Simulation summary

At the r²SCAN level, beta′-RuNb shows a strongest Raman line efficiency of 0 ×10⁻⁹ per cm per sr and a total Raman efficiency of 0 ×10⁻⁹ per cm per sr.

At the r²SCAN level, cubic perovskite EuLiH₃ shows a strongest Raman line efficiency of 0 ×10⁻⁹ per cm per sr and a total Raman efficiency of 0 ×10⁻⁹ per cm per sr.